DFT results

- C13H9MnNO5 (space group No. 74): r2SCAN+rVV10 shifted to the HSE06 gap E_onset (direct absorption, α = 1/μm) 2.95 eV, calculated energy difference ΔE (absorption onset minus band gap) 0.02 eV, E_onset (direct absorption, α = 10/μm) 3.11 eV, direct absorption coefficient at 589 nm 0.00 per μm, maximum theoretical PV efficiency for a 0.5-micrometer-thick absorber (direct absorption only) 4.3 %
- Mg(ClO4)2·2H2O (space group No. 12): r2SCAN+rVV10 shifted to the HSE06 gap E_onset (direct absorption, α = 1/μm) 8.64 eV, calculated energy difference ΔE (absorption onset minus band gap) 0.81 eV, E_onset (direct absorption, α = 10/μm) 9.31 eV, direct absorption coefficient at 589 nm 0.00 per μm, maximum theoretical PV efficiency for a 0.5-micrometer-thick absorber (direct absorption only) 0.0 %
- CrNa3O8P2 (space group No. 12): r2SCAN+U shifted to the HSE06 gap E_onset (direct absorption, α = 1/μm) 5.23 eV, calculated energy difference ΔE (absorption onset minus band gap) 0.26 eV, E_onset (direct absorption, α = 10/μm) 5.78 eV, direct absorption coefficient at 589 nm 0.00 per μm, maximum theoretical PV efficiency for a 0.5-micrometer-thick absorber (direct absorption only) 0.0 %
- Cs3NiH5 (space group P4/mbm): r2SCAN shifted to the HSE06 gap E_onset (direct absorption, α = 1/μm) 3.33 eV, calculated energy difference ΔE (absorption onset minus band gap) 0.20 eV, E_onset (direct absorption, α = 10/μm) 3.59 eV, direct absorption coefficient at 589 nm 0.00 per μm, maximum theoretical PV efficiency for a 0.5-micrometer-thick absorber (direct absorption only) 1.9 %
- BaBi2Al2O7 (space group R32): r2SCAN shifted to the HSE06 gap E_onset (direct absorption, α = 1/μm) 4.70 eV, calculated energy difference ΔE (absorption onset minus band gap) 0.14 eV, E_onset (direct absorption, α = 10/μm) 5.09 eV, direct absorption coefficient at 589 nm 0.00 per μm, maximum theoretical PV efficiency for a 0.5-micrometer-thick absorber (direct absorption only) 0.0 %
- Ho3NbO7 (space group No. 2): r2SCAN shifted to the HSE06 gap (remark: 4f levels left out) E_onset (direct absorption, α = 1/μm) 4.71 eV, calculated energy difference ΔE (absorption onset minus band gap) 0.28 eV, E_onset (direct absorption, α = 10/μm) 5.06 eV, direct absorption coefficient at 589 nm 0.00 per μm, maximum theoretical PV efficiency for a 0.5-micrometer-thick absorber (direct absorption only) 0.0 %
- C28H28N2O8 (space group No. 2): r2SCAN+rVV10 shifted to the HSE06 gap E_onset (direct absorption, α = 1/μm) 3.88 eV, calculated energy difference ΔE (absorption onset minus band gap) 0.09 eV, E_onset (direct absorption, α = 10/μm) 3.96 eV, direct absorption coefficient at 589 nm 0.00 per μm, maximum theoretical PV efficiency for a 0.5-micrometer-thick absorber (direct absorption only) 0.1 %
- Li6CoFe(CO3)2(PO4)2 (space group Pm): r2SCAN+U shifted to the HSE06 gap E_onset (direct absorption, α = 1/μm) 5.55 eV, calculated energy difference ΔE (absorption onset minus band gap) 2.15 eV, E_onset (direct absorption, α = 10/μm) 6.65 eV, direct absorption coefficient at 589 nm 0.00 per μm, maximum theoretical PV efficiency for a 0.5-micrometer-thick absorber (direct absorption only) 0.0 %